Calculated properties

Within r2SCAN+U, calcite-type chromium borate is found to have a bulk modulus K of 214 GPa. Within r2SCAN, MgPd5Cu2 (space group I4/mmm) is found to have a formation energy per atom of -0.3 eV/atom. ordered TiGa₀.₅Al₁.₅ (space group Cmmm, no. 65) was studied in r2SCAN, where its elastic tensor component C11 equals 216 GPa, its elastic tensor component C12 equals 66.7 GPa, its elastic tensor component C13 equals 72.8 GPa, its elastic tensor component C22 equals 231 GPa, its elastic tensor component C23 equals 66.0 GPa and its elastic tensor component C33 equals 197 GPa. Au₂Ag₆Pd₃ (space group P1̄, no. 2) was studied in r2SCAN, where its dNN(Pd–Ag) equals 2.82 Å, its dNN(Pd–Au) equals 2.82 Å and its Ag–Ag nearest-neighbor distance equals 2.84 Å. Within r2SCAN, La4Ir3Ga16 (space group P4/mmm) is found to have an interband imaginary permittivity ε″ at 0.5 eV of 25, an interband imaginary permittivity ε″ at 0.75 eV of 23, an interband imaginary permittivity ε″ at 1 eV of 26, an interband imaginary permittivity ε″ at 1.25 eV of 36, an interband imaginary permittivity ε″ at 1.5 eV of 38 and an interband imaginary permittivity ε″ at 2 eV of 26. Within r2SCAN+rVV10, URb₂Te₃ (space group C2/m, no. 12) is found to have a formation energy per atom of -1.2 eV/atom. ordered ZnGa₀.₅Al₁.₅ (space group P6₃/mmc, no. 194) was studied in r2SCAN, where its bulk modulus K equals 85 GPa. RhFeLi₃O₅ (space group P1̄, no. 2) was studied in r2SCAN+U, where its formation energy per atom equals -1.8 eV/atom.